First-principles data

trigonal RaCd2Sb2 (space group P-3m1) by HISS+SOC → calculated minimum vertical band gap 0.473 eV